Calculated properties

[LDA] rhombohedral YInF₆ (R3̄, no. 148) (remark: doubtful: it relaxed to a cell whose proportions differ from the given one's by over 8%): calculated band gap = 5.52 eV